hexagonal SrRhZn (P-6m2, No. 187) / PET-OMat-S (machine-learned potential) / volume: 23.8 Å³/atom
monoclinic Sn2Pt2S3Se5 (Pm, No. 6) / rVV10 / a-axis lattice constant: 5.679 Å / lattice parameter b: 3.803 Å / cell length c: 13.10 Å / volumetric mass density: 6.569 g cm⁻³ / average distance from each atom to its closest neighbor: 2.551 Å / β (conventional cell): 91.10 degrees